When LiSrTiH6 (lithium strontium titanium hydride) (F-43m, no. 216) ([111] axis strained uniaxially by -2%) is calculated with DFT-PBEsol, the net magnetic moment is 0.11 μB per atom. When MnFeCoPd intermetallic (P4mm, no. 99) is calculated with vdW-DF2, the net magnetic moment is 0.00 μB per atom.